Calculated properties

crystal  symmetry  system  method  result
In6Fe5NiO18  P-62m, hexagonal  -  r²SCAN+U+rVV10  density ρ 6.26 g/cm^3; ΔE vs. competing phases 37 meV per atom
LaCmAu2  Fm-3m, cubic  -  r2SCAN meta-GGA  density ρ 12.64 g/cm^3; ΔE vs. competing phases 58 meV per atom; E_coh 4.44 eV/atom; density of states at the Fermi level 0.65 per eV per atom
Sc2Ba2Se5  Cmc2_1, orthorhombic  -  r2SCAN meta-GGA  total magnetic moment per atom 0.00 Bohr magnetons per atom
Ta2ZnN4  Ima2, orthorhombic  -  r2SCAN meta-GGA  total magnetic moment per atom 0.00 Bohr magnetons per atom
Al2Fe3Ag3O3F12  R32, rhombohedral  -  HSE06 hybrid DFT  calculated minimum direct energy gap 2.88 eV
GaAg3SrSe4  P1, triclinic  -  r2SCAN meta-GGA  formation energy from the elements -0.75 eV/atom
VCu3O6  Cmc2_1, orthorhombic  -  PBEsol+DMFT at 600 K, paramagnetic  largest instantaneous local magnetic moment along one axis from DMFT 0.95 μ_B; largest long-lived local moment of the paramagnet along a single axis from dynamical mean-field theory 0.83 μ_B
ZrTiCr2SnGe  Pmc21  u: 4.1, j: 0.6, double counting: fixed, bands: pbesol, kelvin: 600  PBEsol+DMFT at 600 K with U = 4.1 eV, J = 0.6 eV and a fixed double counting, paramagnetic  paramagnetic DMFT band gap 0.0 eV; DMFT mass renormalization 1.97; Sommerfeld parameter γ per f.u. in dynamical mean-field theory (DMFT) 31.3 mJ/(mol K²); largest long-lived local moment of the paramagnet along a single axis from dynamical mean-field theory 1.37 μ_B; largest instantaneous local magnetic moment along one axis from DMFT 2.47 μ_B